Simulation summary

HSE06 on r2SCAN geometries predicts that an O atom (bonded to 1 In, 1 Ga and 2 Zn; 3.91 Å from the defect) at an O vacancy holding one H (charge -1; as H on metal; the missing O was bonded to 2 In and 1 Ga; nearest metals In at 2.0 Å, Ga at 2.2 Å, In at 2.3 Å, In at 3.4 Å and Ga at 3.6 Å) in amorphous In-Ga-Zn oxide (In:Ga:Zn = 3:1:1) (remark: such values missed their lab check; a learned potential made the glass; metals trap two of the electrons, and in HSE06 such forms are almost never as stable as charge +1) has a C_Q(¹⁷O) of -2.13 MHz.
HSE06 on r2SCAN geometries predicts that an O atom (bonded to 3 In and 1 Zn at 2.02 to 2.20 Å) in a-InZnO (In:Zn = 5:1) (quenched sample no. 4, free of defects) (remark: such values missed their lab check; a learned potential made the glass) has a C_Q(¹⁷O) of 2.59 MHz.
r2SCAN predicts that an O atom (bonded to 2 In and 1 Ga; 3.40 Å from the defect) at an O vacancy (charge +2; the missing O was bonded to 2 In and 1 Ga; nearest metals Ga at 2.0 Å, In at 2.5 Å, In at 3.0 Å, In at 3.2 Å and Ga at 3.4 Å) in a-InGaO (In:Ga = 3:1) (remark: such values missed their lab check; a learned potential made the glass; includes a lasting rearrangement of the glass) has a C_Q(¹⁷O) of 5.53 MHz and an electric field gradient asymmetry parameter of 0.24.
r2SCAN gives an O atom (bonded to 3 In; to 4 In without the defect; 2.52 Å from the defect) at an O vacancy (charge 0; the missing O was bonded to 2 In, 1 Ga and 1 Zn; nearest metals Zn at 1.5 Å, Ga at 1.7 Å, In at 2.2 Å, In at 2.7 Å and In at 3.2 Å) in non-crystalline In–Ga–Zn oxide with [In]:[Ga]:[Zn] = 3:2:1 (remark: such values missed their lab check; a learned potential made the glass) a C_Q(¹⁷O) of 4.17 MHz and an electric field gradient asymmetry parameter of 0.55.
r2SCAN predicts that an O atom (bonded to 1 In, 1 Ga and 2 Zn; 3.54 Å from the defect) at interstitial H (charge -1; as H on metal; nearest metals Zn at 1.6 Å, Zn at 1.7 Å, Ga at 2.5 Å, Zn at 2.5 Å and Ga at 3.0 Å) in non-crystalline In–Ga–Zn oxide with [In]:[Ga]:[Zn] = 2:1:3 (remark: such values missed their lab check; a learned potential made the glass; usually not the lowest form at this charge; the sign means little, as η is near 1) has a C_Q(¹⁷O) of -2.30 MHz and an electric field gradient asymmetry parameter of 0.90.
LAK on r2SCAN geometries gives an O atom (bonded to 2 In and 1 Ga; to 3 In and 1 Ga without the defect; 3.40 Å from the defect) at interstitial H (charge +1; as a hydroxyl; nearest metals Ga at 2.4 Å, In at 2.5 Å, Ga at 2.5 Å, Ga at 2.8 Å and Ga at 3.0 Å) in non-crystalline In–Ga–Zn oxide with [In]:[Ga]:[Zn] = 2:3:1 (remark: such values missed their lab check; a learned potential made the glass; includes a lasting rearrangement of the glass) a C_Q(¹⁷O) of -3.49 MHz.
r2SCAN predicts that an O atom (bonded to 2 In and 2 Zn; 3.03 Å from the defect) at an O vacancy (charge +2; the missing O was bonded to 3 In; nearest metals In at 2.1 Å, In at 2.5 Å, In at 2.8 Å, Zn at 3.0 Å and Zn at 3.3 Å) in amorphous In-Zn oxide (In:Zn = 2:1) (remark: such values missed their lab check; a learned potential made the glass; includes a lasting rearrangement of the glass) has a C_Q(¹⁷O) of 3.44 MHz and an electric field gradient asymmetry parameter of 0.80.
LAK on r2SCAN geometries predicts that an O atom (bonded to 2 In and 2 Ga; 3.13 Å from the defect) at interstitial H (charge -1; as H on metal; nearest metals Ga at 1.8 Å, In at 1.9 Å, Ga at 2.6 Å, In at 2.8 Å and Zn at 3.5 Å) in amorphous InGaZnO4 quenched at 3 K/ps (remark: such values missed their lab check; a learned potential made the glass; usually not the lowest form at this charge; includes a lasting rearrangement of the glass) has a C_Q(¹⁷O) of -1.96 MHz.
r2SCAN predicts that an O atom (bonded to 3 In and 1 Ga; 2.83 Å from the defect) at an O vacancy (charge 0; the missing O was bonded to 2 In and 1 Ga; nearest metals Ga at 1.7 Å, In at 1.9 Å, In at 2.4 Å, In at 3.0 Å and Ga at 3.1 Å) in amorphous In-Ga oxide (In:Ga = 2:1) (remark: such values missed their lab check; a learned potential made the glass) has a C_Q(¹⁷O) of 3.48 MHz and an electric field gradient asymmetry parameter of 0.85.
HSE06 on r2SCAN geometries predicts that an O atom (bonded to 3 Ga at 1.87 to 1.92 Å) in a-Ga2O3 (quenched sample no. 6, free of defects) (remark: such values missed their lab check; a learned potential made the glass) has a C_Q(¹⁷O) of 6.26 MHz.
HSE06 on r2SCAN geometries gives an O atom (of a hydroxyl; neighbours In at 2.07 Å (which has 5 O), In at 2.30 Å (6 O), In at 2.47 Å (6 O); H at 1.010 Å; 1.01 Å from the defect) at interstitial H (charge +1; as a hydroxyl; nearest metals In at 2.6 Å, Zn at 2.6 Å, In at 2.6 Å, In at 2.7 Å and In at 3.2 Å) in a-InZnO (In:Zn = 1:1) (remark: such values missed their lab check; a learned potential made the glass) a C_Q(¹⁷O) of 4.37 MHz and an electric field gradient asymmetry parameter of 0.53.
HSE06 on r2SCAN geometries gives an O atom (bonded to 1 In, 1 Ga and 2 Zn; 2.90 Å from the defect) at interstitial H (charge -1; as H on metal; nearest metals In at 1.8 Å, In at 1.9 Å, Zn at 2.7 Å, Zn at 3.0 Å and In at 3.2 Å) in non-crystalline In–Ga–Zn oxide with [In]:[Ga]:[Zn] = 2:1:1 (remark: such values missed their lab check; a learned potential made the glass; usually not the lowest form at this charge) a C_Q(¹⁷O) of 3.74 MHz.
HSE06 on r2SCAN geometries gives an O atom (neighbours Zn at 1.97 Å (which has 4 O), Zn at 2.03 Å (4 O), Zn at 2.03 Å (4 O), Zn at 2.12 Å (4 O); 2.58 Å from the defect) at interstitial H (charge -1; as H on metal; nearest metals Zn at 1.5 Å, Zn at 2.0 Å, Zn at 2.7 Å, Zn at 2.8 Å and Zn at 3.0 Å) in a-GaZnO (Ga:Zn = 1:5) (remark: such values missed their lab check; a learned potential made the glass; usually not the lowest form at this charge) a C_Q(¹⁷O) of 4.66 MHz and an electric field gradient asymmetry parameter of 0.27.
HSE06 on r2SCAN geometries gives an O atom (bonded to 2 Ga and 2 Zn at 1.86 to 2.16 Å) in a-GaZnO (Ga:Zn = 5:1) (quenched sample no. 8, free of defects) (remark: such values missed their lab check; a learned potential made the glass) a C_Q(¹⁷O) of 2.68 MHz.
HSE06 on r2SCAN geometries predicts that an O atom (neighbours Ga at 1.81 Å (which has 4 O), Zn at 1.88 Å (4 O), Zn at 2.05 Å (4 O); 2.63 Å from the defect) at an O vacancy (charge +2; the missing O was bonded to 2 In and 1 Ga; nearest metals In at 2.3 Å, Ga at 2.7 Å, In at 2.8 Å, Ga at 3.1 Å and Ga at 3.3 Å) in non-crystalline In–Ga–Zn oxide with [In]:[Ga]:[Zn] = 1:4:1 (remark: such values missed their lab check; a learned potential made the glass) has a C_Q(¹⁷O) of -5.31 MHz and an electric field gradient asymmetry parameter of 0.71.
HSE06 on r2SCAN geometries predicts that an O atom (bonded to 2 Ga and 1 Zn; 2.53 Å from the defect) at an O vacancy holding one H (charge +1; as H on metal; the missing O was bonded to 1 Ga and 2 Zn; nearest metals Zn at 2.0 Å, Ga at 2.1 Å, Zn at 2.3 Å, Ga at 2.9 Å and Ga at 3.2 Å) in a-GaZnO (Ga:Zn = 1:1) (remark: such values missed their lab check; a learned potential made the glass) has a C_Q(¹⁷O) of 5.84 MHz.